First-principles data

Formula; Symmetry; System; Theory; Remark; Conduction-band effective mass [m0]; experimental value
Cu₃NbTe₄; I4̄2m, tetragonal; -; HSE06 hybrid DFT; doubtful; 0.38; -
Tl₂H₄AsPO₈; C2, monoclinic; lattice parameters set to Cs₂H₄AsPO₈ values; r2SCAN meta-GGA; -; 1.11; -
Al₂Se₃; Pna2₁, orthorhombic; under an applied pressure of 6 GPa; GGA-PBEsol; doubtful; 0.37; -
CBr₃F₃Ge; C2/m, monoclinic; -; DFT-LDA; -; 1.59; -
Bi₃SbV₄O₁₆; P2, monoclinic; -; GGA-PBEsol; -; 1.39; -
C4H4N8O2; P21/c; -1.2% uniaxial strain along [001]; HISS; -; 4.57; -
MgMoO4; C2/c; -; rVV10; -; 2.46; -
alpha-PbO2-type SnO₂; -; under biaxial strain of -4.5% in the (100) plane, other dimensions fixed; GGA-PBEsol; -; 0.22; unstrained SnO2 (rutile, P42/mnm): electron mass 0.24 m_e
SrMgS₂O₈; R3̄, rhombohedral; -; GGA-PBEsol; -; 0.49; -
RbPbAs; P63mc; -; GGA-PBEsol; -; 0.70; -
Sc₂In₃AlN₆; P3m1, trigonal; -; AK13; -; 0.63; -
zircon-type LuVO4; I41/amd; +1% uniaxial strain along [110]; GGA-PBEsol; -; 1.10; -
CaSeO₃; P2₁/c, monoclinic; +1.5% equibiaxial strain in (010); GGA-PBEsol; -; 1.21; -
KNaMnH₆; P4₂/mmc, tetragonal; -; AM05; -; 1.73; -
Cd3SbBr3; Pm; -; GGA-PBEsol; -; 0.14; -
LaGeO2Br; I4mm; -; revTPSS; -; 0.57; -
LuOH; F4̄3m, cubic; -; GGA-PBEsol; -; 0.56; -
BaSrHfS₄; Cmmm, orthorhombic; -; GGA-PBEsol; doubtful; 0.23; -
Al₄SiC₄; P6₃mc, hexagonal; -; r2SCAN meta-GGA; -; 0.33; -
CdGeO3; R-3c; -; GGA-PBEsol; -; 0.18; -
BaNbSbO6; P312; -; GGA-PBEsol; -; 0.64; -
ordered In₀.₆Ga₀.₄Sb₀.₈As₀.₂; I4̄m2, tetragonal; -; MGGAC; -; 0.07; -
Mg₃Zn₃S₄Se₂; P3m1, trigonal; uniaxially strained by -2% along [11̄00]; HSE06 hybrid DFT; -; 0.21; -
C₂H₈MnN₂O₄Te₂; P2₁/c, monoclinic; under an applied pressure of 8 GPa; N12; doubtful; 0.68; -